Computed values

compound & space group & case & theory & remark & result \\
\hline
WZ indium(III) phosphide & - & under biaxial strain of -2.4% in the (11$\bar{2}$0) plane & Vashishta (force field) & - & energy relative to the unstrained cell 9.844 meV/atom; mean in-plane stress, positive in tension -2.416 GPa \\
wurtzite beryllia & - & shear strain of +1.8% between the [0001] and [1$\bar{1}$00] directions & PET-OMAD-S (machine-learned potential) & - & energy relative to the unstrained cell 0.872 meV/atom; shear stress 2.249 GPa \\
Bi$_2$Mg$_2$Sr & No. 139 & under biaxial strain of +1% in the (001) plane & r2SCAN & - & energy relative to the unstrained cell 1.527 meV/atom; mean in-plane stress, positive in tension 0.773 GPa \\
Ga$_4$As$_2$BiP & No. 82 & under biaxial strain of +1.6% in the (110) plane & vdW-DF2 & - & energy relative to the unstrained cell 3.810 meV/atom; mean in-plane stress, positive in tension 1.389 GPa \\
SnGe2N4 & Imma & +1.5% biaxial strain in the (010) plane & r2SCAN & - & energy relative to the unstrained cell 7.782 meV/atom; mean in-plane stress, positive in tension 7.392 GPa \\
Al$_2$In$_4$AsSb$_5$ & No. 156 & under biaxial strain of +2% in the (0001) plane & TM & - & energy relative to the unstrained cell 7.882 meV/atom; mean in-plane stress, positive in tension 1.906 GPa \\
InK$_2$RbCl$_4$ & No. 10 & under biaxial strain of -1.5% in the (001) plane & LDA & - & energy relative to the unstrained cell 1.016 meV/atom; mean in-plane stress, positive in tension -0.369 GPa \\
VLiTe$_2$ & No. 194 & (0001) biaxial strain, ε$_∥$ = +2%, ε$_⊥$ = 0 & PET-OMAD-S (machine-learned potential) & - & energy relative to the unstrained cell 7.174 meV/atom; mean in-plane stress, positive in tension 2.662 GPa \\
Al$_2$InP$_3$ & No. 119 & +3% [001] uniaxial strain, lateral dimensions fixed & PBEsol & - & energy relative to the unstrained cell 6.827 meV/atom; uniaxial stress, positive in tension 3.322 GPa \\
ZnCdSeTe & No. 160 & under biaxial strain of +0.8% in the (10$\bar{1}$0) plane & PBEsol & - & energy relative to the unstrained cell 0.746 meV/atom; mean in-plane stress, positive in tension 0.657 GPa \\
GaBAs2 & R3m & +1% biaxial strain in the (10-10) plane & mBEEF & - & energy relative to the unstrained cell 4.048 meV/atom; mean in-plane stress, positive in tension 2.281 GPa \\
magnesium metavanadate (MgV$_2$O$_6$) & No. 12 & uniaxial [100] strain of -1.2% & MACE-MPA-0 (machine-learned potential) & doubtful: a label or description may not fit the structure that was computed & energy relative to the unstrained cell 0.285 meV/atom; uniaxial stress, positive in tension -0.474 GPa \\
AuFe$_4$Zr & No. 216 & under biaxial strain of -1.5% in the (001) plane & MACE-MPA-0 (machine-learned potential) & - & energy relative to the unstrained cell 5.576 meV/atom; mean in-plane stress, positive in tension -4.264 GPa \\
hcp Co & P63/mmc & +4.5% shear strain between [1-100] and [0001] & PET-OMat-S (machine-learned potential) & - & energy relative to the unstrained cell 5.414 meV/atom; shear stress 3.524 GPa \\
Zn$_2$MgS$_3$ & No. 156 & under biaxial strain of +0.5% in the (0001) plane & optPBE-vdW & - & energy relative to the unstrained cell 0.306 meV/atom; mean in-plane stress, positive in tension 0.624 GPa \\
Mg3N2 & P63/mmc & -0.75% biaxial strain in the (0001) plane & SG4 & - & energy relative to the unstrained cell 1.332 meV/atom; mean in-plane stress, positive in tension -2.206 GPa \\
ordered Mg$_{0.75}$Hg$_{0.25}$Te & No. 215 & uniaxial [001] strain of +3% & r2SCAN & - & energy relative to the unstrained cell 2.292 meV/atom; uniaxial stress, positive in tension 0.749 GPa \\
TlKS$_3$ & No. 36 & shear strain of +2.25% between the [001] and [010] directions & PET-OMat-S (machine-learned potential) & - & energy relative to the unstrained cell 0.315 meV/atom; shear stress 0.160 GPa \\
chalcopyrite copper aluminium diselenide & - & under biaxial strain of -2% in the (100) plane & SevenNet-0 (machine-learned potential) & - & energy relative to the unstrained cell 3.872 meV/atom; mean in-plane stress, positive in tension -1.418 GPa \\
TlMgRbF$_4$ & No. 107 & (001) biaxial strain, ε$_∥$ = +2.4%, ε$_⊥$ = 0 & r2SCAN+D4 & - & energy relative to the unstrained cell 6.834 meV/atom; mean in-plane stress, positive in tension 2.631 GPa \\
GeCu$_2$O$_4$ & No. 70 & under biaxial strain of +1% in the (110) plane & CHGNet 0.3.0 (machine-learned potential) & - & energy relative to the unstrained cell 0.515 meV/atom; mean in-plane stress, positive in tension 0.653 GPa \\
CdBa$_2$B$_2$O$_6$ & No. 12 & uniaxial [010] strain of +1% & PBEsol & - & energy relative to the unstrained cell 0.665 meV/atom; uniaxial stress, positive in tension 1.593 GPa \\
Hg$_4$CdSeTe$_4$ & No. 160 & under biaxial strain of +1.5% in the (11$\bar{2}$0) plane & SOGGA11 & - & energy relative to the unstrained cell 2.201 meV/atom; mean in-plane stress, positive in tension 0.719 GPa \\
lithium hydroselenide (LiHSe) & No. 9 & uniaxial [001] strain of +1.6% & PBEsol & - & energy relative to the unstrained cell 0.342 meV/atom; uniaxial stress, positive in tension 0.395 GPa \\